Calculated properties

Ga4Al4As7Sb (No. 8), neutral aluminum monovacancy (site 4 of 4), 32-atom host supercell
functional: PBEsol+SOC
remark: doubtful: the moment doesn't fit the electron count, so bands are partly filled on this k-mesh
net spin moment of the cell: 0.780 μB
largest spin moment on one atom: 0.183 μB
largest orbital moment on one atom, in size: 0.003 μB

Li2InGaSe4 (No. 82), neutral indium monovacancy, 40-atom host supercell
functional: r²SCAN
net spin moment of the cell: 1 μB
largest spin moment on one atom: 0.135 μB

MnPd14Au (No. 123), cadmium at the palladium position (site 3 of 5), sublattice concentration 1/28
functional: r²SCAN
remark: doubtful
net spin moment of the cell: 16.11 μB

Mg2CoWO6 (No. 146), neutral tungsten monovacancy, 40-atom host supercell
functional: r²SCAN
net spin moment of the cell: 12 μB
largest spin moment on one atom: 2.594 μB

Mo4SSe2Te5 (P3m1), neutral Se vacancy (site 2 of 2), 36-atom cell
functional: rVV10
remark: doubtful
net spin moment of the cell: 0.130 μB
largest spin moment on one atom: 0.031 μB

YGaAl6N8 (No. 111), neutral aluminum monovacancy (site 1 of 3), 32-atom host supercell
functional: r²SCAN+D3(BJ)-ATM
remark: doubtful: the cell, or its vacuum, may be too small for this result
net spin moment of the cell: 1 μB
largest spin moment on one atom: 0.356 μB

HfCoP (No. 62), neutral antisite hafnium on the cobalt sublattice, 24-atom host supercell
functional: r²SCAN
remark: doubtful: the moment doesn't fit the electron count, so bands are partly filled on this k-mesh
net spin moment of the cell: 1.425 μB
largest spin moment on one atom: 0.718 μB

PbB2O3F2 (No. 157), neutral fluorine monovacancy, 24-atom host supercell
functional: rev-vdW-DF2
net spin moment of the cell: 0.999 μB
largest spin moment on one atom: 0.090 μB

ZrTi2VS8 (No. 2), neutral native titanium interstitial, 36-atom host supercell
functional: HISS
net spin moment of the cell: 7 μB
largest spin moment on one atom: 2.268 μB

Zr2Sn2S5Se3 (No. 156), arsenic at the sulfur position (site 4 of 5), sublattice concentration 1/20
functional: DFT-LDA
remark: doubtful: the moment doesn't fit the electron count, so bands are partly filled on this k-mesh
net spin moment of the cell: 0.556 μB
largest spin moment on one atom: 0.216 μB

Mg2HfTiN4 (No. 10), neutral magnesium monovacancy (site 1 of 2), 32-atom host supercell
functional: GGA-PBEsol
remark: doubtful
net spin moment of the cell: 0.142 μB
largest spin moment on one atom: 0.017 μB

disodium hexatitanate (Na2Ti6O13) (No. 12), lead at the sodium position, sublattice concentration 1/4
functional: SOGGA11
remark: doubtful
net spin moment of the cell: 0.328 μB
largest spin moment on one atom: 0.053 μB

Hf3Te2 (No. 139), gadolinium at the hafnium position (10-fold site), sublattice concentration 1/15
functional: HSE06+D3(BJ)
net spin moment of the cell: 5.744 μB
largest spin moment on one atom: 7.293 μB

tetradymite Bi2Te2S, gadolinium at the bismuth position, sublattice concentration 1/14
functional: r²SCAN+D3(BJ)
net spin moment of the cell: 7 μB
largest spin moment on one atom: 6.974 μB

indium gallium zinc oxide (InGaZnO4) (No. 160), rhenium at the zinc position, sublattice concentration 1/4
functional: r²SCAN+rVV10
remark: doubtful
net spin moment of the cell: 0.064 μB
largest spin moment on one atom: 0.027 μB

Ba2SrCl6 (No. 189), sulfur at the chlorine position (12-fold site), doped with 2.78% sulfur
functional: BLYP+D3
net spin moment of the cell: 1 μB
largest spin moment on one atom: 0.747 μB